Simulation summary

Within DFT (PBEsol), a Cd atom occupying an Ag lattice site (Cd_Ag) in Mg4Pt2Ag (R-3m) (1 of 4 replaced) is found to have a substitution energy E_sub of 0.09 eV.

Within DFT (LDA), an I atom occupying a Br lattice site (I_Br) (site 2 of 2) in Cs4HClBr2 (P2/m) (1 of 8 replaced) (remark: doubtful: it includes the strain energy of another functional's geometry) is found to have a substitution energy E_sub of 0.55 eV.

A Mg atom occupying an Ag lattice site (Mg_Ag) in wurtz-stannite Ag2CdSiS4 (1 of 8 replaced) was studied in PET-OMat-S (machine-learned potential), where its substitution energy E_sub equals -1.67 eV.

Within hybrid DFT (HSE06), Ba substituting for Cs in Cs2Li2HfSe4 (C222) (1 in 8) (remark: doubtful: it includes the strain energy of another functional's geometry) is found to have a substitution energy E_sub of 0.55 eV.

Within hybrid DFT (HSE06), an Al atom occupying a Co lattice site (Al_Co) in CoPdCuSn (P3m1) (1 of 9 replaced) (remark: doubtful) is found to have a substitution energy E_sub of -2.50 eV.

Within DFT (PBEsol), P substituting for N (next to 1 Al, 4 Sc and 1 Y) in YSc2AlN4 (Cmmm) (1 in 16) is found to have a substitution energy E_sub of 3.16 eV.

Within DFT (PBEsol), a Ti atom occupying an In lattice site (Ti_In) (site 1 of 2) in bixbyite diindium trioxide (Ia-3) (1 of 16 replaced) is found to have a substitution energy E_sub of -3.40 eV.

A Mn atom occupying a Zn lattice site (Mn_Zn) in zinc-blende ZnS (F-43m) (1 of 16 replaced) was studied in hybrid DFT (HSE06), where its substitution energy E_sub equals -0.37 eV.

Hg substituting for In in HfPdIn (P31m) (1 in 9) was studied in rev-vdW-DF2 (remark: doubtful: it includes the strain energy of another functional's geometry), where its substitution energy E_sub equals 0.33 eV.

Cu substituting for Fe in cubic perovskite SrFeO3 (Pm-3m) (1 in 8) was studied in DFT (r2SCAN) (remark: doubtful), where its substitution energy E_sub equals 3.23 eV.

An As atom occupying a S lattice site (As_S) (4-fold site) in Sc2MnS4 (C2/m) (1 of 16 replaced) was studied in MACE-MPA-0 (machine-learned potential), where its substitution energy E_sub equals 2.18 eV.

An Y atom occupying a Sc lattice site (Y_Sc) (5-fold site) in Sc2Zn2O5 (R3m) (1 of 8 replaced) was studied in r2SCAN+rVV10 (remark: doubtful: it includes the strain energy of another functional's geometry), where its substitution energy E_sub equals 1.25 eV.

Within SevenNet-0 (machine-learned potential), a Cd atom occupying a Zn lattice site (Cd_Zn) (site 1 of 2) in CrZn6 (I4/mmm) (1 of 24 replaced) is found to have a substitution energy E_sub of 0.34 eV.

Within DFT (LDA), Te substituting for S in beta-GaS (P63/mmc) (1 in 16) (remark: doubtful: it includes the strain energy of another functional's geometry) is found to have a substitution energy E_sub of 1.14 eV.

Pb substituting for Ga (5-fold site) in Ca2Zn4Ga3Al (C222) (1 in 9) was studied in r2SCAN-L (remark: doubtful: it includes the strain energy of another functional's geometry), where its substitution energy E_sub equals 0.66 eV.

In substituting for Zn in Au2ZnAt4 (P-42m) (1 in 4) was studied in DFT (PBEsol), where its substitution energy E_sub equals 0.56 eV.

Sb substituting for Cu (site 2 of 2) in Cu3AsSe4 (I-42m) (1 in 12) was studied in r2SCAN+D3(BJ)-ATM+SOC (remark: doubtful: it includes the strain energy of another functional's geometry), where its substitution energy E_sub equals 1.24 eV.

Within DFT (PBEsol), Ti substituting for Mn in Sr2Mn2O5 (Pbam) (1 in 8) (remark: not the ground state) is found to have a substitution energy E_sub of -3.69 eV.

Within MACE-MPA-0 (machine-learned potential), Cd substituting for Ti in MoSi2-type Ti2Pd (I4/mmm) (1 in 18) is found to have a substitution energy E_sub of 0.86 eV.

A vanadium atom occupying a Ta lattice site (site 1 of 2) in 4Hb-tantalum disulphide (1 of 12 replaced) was studied in HSE06+D3(BJ) (remark: doubtful: it includes the strain energy of another functional's geometry), where its substitution energy E_sub equals -0.21 eV.

Within hybrid DFT (HSE06), a Sn atom occupying a Tl lattice site (Sn_Tl) in Y3Tl (R-3m) (+0.75% biaxial strain in the (111) plane, 1/9 doping) is found to have a substitution energy E_sub of -0.85 eV.

Br substituting for F in RbCl2F (Cm) (1 in 9) was studied in DFT (PBEsol), where its substitution energy E_sub equals 1.61 eV.

A Sb atom occupying a P lattice site (Sb_P) in GaPO2S2 (P1) (1 of 6 replaced) was studied in r2SCAN+D4+SOC (remark: doubtful: it includes the strain energy of another functional's geometry), where its substitution energy E_sub equals 2.77 eV.

Within DFT (PBEsol), a Hf atom occupying a Ti lattice site (Hf_Ti) in Ti2GeO6 (P42/mnm) (1 of 8 replaced) is found to have a substitution energy E_sub of -0.84 eV.